cubic antiperovskite Sr3SiO in Pm-3m | DFT-PBEsol (remark: without LO-TO splitting) | highest zone-center phonon frequency 286 cm⁻¹